## w-AlN, O_i defect, charge -1, spin 1/2, about Cs symmetry, nucleus: Al with 1 O at 1.73 Å and 3 N at 1.88 Å, 3.14 Å from the atom with the most spin
DD-PBE0 on HSE06 geometries results
remark: this charge is never the stable one; the isotropic part lacks core polarization
isotropic hyperfine parameter a for ²⁷Al: -8.64 MHz
²⁷Al anisotropic hyperfine constant b (A∥ = a + 2b): 1.04 MHz

## alpha-Al2O3 [R-3c], As on Al's site, charge +1, spin 1/2, about C3 symmetry, nucleus: Al with 6 O at 1.85 to 1.97 Å, 3.54 Å from the atom with the most spin, mean of 3 alike
PBEsol on HSE06 geometries results
remark: this charge is never the stable one; the isotropic part lacks core polarization
isotropic hyperfine parameter a for ²⁷Al: 3.84 MHz
²⁷Al anisotropic hyperfine constant b (A∥ = a + 2b): 0.62 MHz